Computed values

Crystal	Case	Method	Remark	Result
a-HfO₂/a-In₃GaZn₂O₈ stack	Zn atom (bonded to 4 O at 1.91 to 2.07 Å; 2.1 Å from the defect's centre; 5.4 Å into the amorphous In3GaZn2O8 from the interface) at an O vacancy (charge 0; 4.0 Å into the amorphous In3GaZn2O8 from the interface) in a stack	PBEsol ΔSCF on HSE06 geometries	atoms' shifts narrowly missed their lab check; one small model of the interface; includes a wider rearrangement of the stack; atoms move off their sites; the defect has rebonded away from its first site	ΔBE(Zn 2p) vs. the interior mean of defect-free amorphous In₃GaZn₂O₈ 0.28 eV; Zn 2p initial-state shift with respect to the average binding energy in the interior of the amorphous In₃GaZn₂O₈ without the defect 0.42 eV; final-state contribution to the Zn 2p core-level shift relative to the mean line inside defect-free amorphous In₃GaZn₂O₈ -0.14 eV
indium zinc oxide (amorphous, 5 In per 1 Zn)	Zn atom (neighbours O at 2.03, 2.09, 2.10 and 2.15 Å; H at 1.76 Å; nearest metal Zn at 2.79 Å; 1.76 Å from the defect) at interstitial H (charge -1; as H on metal; nearest metals Zn at 1.8 Å, In at 2.0 Å, In at 3.3 Å, In at 3.3 Å and In at 3.4 Å)	r²SCAN ΔSCF	not checked against measurements; a learned potential made the glass; usually not the lowest form at this charge; without the cell's charged background, about 0.2 eV higher per unit of positive charge	ΔBE(Zn 2p) relative to the Zn mean in the defect-free film -0.06 eV
indium zinc oxide (amorphous, 1 In per 2 Zn)	Zn atom (neighbours O at 1.91, 1.99, 2.00 and 2.10 Å; nearest metal Zn at 2.84 Å), defect-free, quenched sample 4	HSE06 ΔSCF on r²SCAN geometries	not checked against measurements; a learned potential made the glass	ΔBE(Zn 2p) relative to the Zn mean in the defect-free film 0.06 eV
amorphous Ga-Zn oxide (Ga:Zn = 1:2)	Zn atom (with a share of the trapped electrons; neighbours O at 1.96 and 2.01 Å; nearest metal Zn at 2.45 Å; 1.54 Å from the defect) at an O vacancy with one H 3.9 Å away (charge -1; as H on metal; the missing O was bonded to 1 Ga and 3 Zn; the metals nearest to the vacant site are Zn at 1.5 Å, Zn at 1.6 Å, Zn at 1.8 Å, Zn at 2.0 Å and Zn at 3.3 Å)	LAK ΔSCF on r²SCAN geometries	not checked against measurements; a learned potential made the glass; metals trap two of the electrons, and in HSE06 such forms are almost never as stable as charge +1; without the cell's charged background, about 0.2 eV higher per unit of positive charge	ΔBE(Zn 2p) relative to the Zn mean in the defect-free film 0.52 eV